Crystal & Symmetry & System & Method & Remark & net magnetic moment μ [μ_B/atom] \\
\hline
VCaRbI$_{5}$Cl & #1 & - & GGA-PBEsol & - & 0.22 \\
Al$_{5}$CoRh$_{4}$ & #123 & - & MS-PBEl & - & 0.05 \\
YMn2GeSi & - & (100) film, about 8 Å thick & DFT-LDA & - & 0.75 \\
Ni$_{2}$Co$_{5}$ & #12 & (001) slab, thickness t = 10.8 Å & AM05 & - & 1.41 \\
Co$_{2}$Zr$_{3}$Mg & #123 & (101) slab, thickness t = 11.8 Å & r²SCAN & - & 0.40 \\
NiPd$_{5}$ & #123 & (101) slab, thickness t = 10.6 Å & DFT-LDA & - & 0.37 \\
AuMnO$_{3}$ & #11 & (100) slab, thickness t = 17.8 Å & LDA+U & not the ground state & 0.71 \\
Pd$_{3}$Np & #194 & (0001) slab, thickness t = 21.3 Å & DFT-LDA & - & 0.84 \\
ZnCrZr$_{2}$ & #123 & (110) slab, thickness t = 9.2 Å & r2SCAN+SOC & - & 0.45 \\
AuTi & - & slab cut parallel to the (100) plane, around 14 Å in thickness & vdW-DF & - & 0.39 \\
SnMn$_{2}$F$_{6}$ & #162 & (11-20) slab, thickness t = 11.1 Å & GGA-PBEsol & - & 1.11 \\
Mn$_{3}$B$_{2}$ & #127 & (101) slab, thickness t = 7.7 Å & GGA-PBEsol & - & 0.67 \\